Calculated properties

Compound, Space group, Case, Theory, Remark, Result
ordered W0.8Mo0.2, #139, (103) facet, DFT-r2SCAN, -, vacuum work function 4.21 eV
Ba12TiO8(O2)6, P-4, (001) surface, "G₀W₀@r2SCAN, with the vacuum from r2SCAN", from the mean of two faces 0.8 eV apart; the crystal distorts in a learned potential, "depth of the G0W0 quasiparticle conduction band edge below the vacuum level 0.16 eV; IP (G0W0, most stable surface) 3.87 eV"
WMoTeSe3, #8, -, DFT-HSE06, -, ΔH_f -0.56 eV/atom
RuTeSe, #198, (110) facet, r2SCAN+rVV10, -, surface energy γ 1.46 J/m^2